DFT results

Calculations on C6H13Cl2NO (P-1) with r2SCAN+rVV10 yield an average electron effective mass of 3.10 m_0.
Calculations on Pu2H5 (I4_1/amd) with r²SCAN yield a NN Pu–H separation of 2.30 Å and a distance between nearest hydrogen atoms of 2.40 Å.
With r2SCAN+rVV10 shifted to the HSE06 gap, we obtain for Cs2HgO2 (I4/mmm) a refractive index at 589 nm (E ⊥ c) of 1.77 and a refractive index along the c axis at 589 nm of 2.12.
With r2SCAN+U+rVV10, we obtain for PuTiCl6 (C2/m) a net magnetic moment μ of 0.8 μ_B/atom.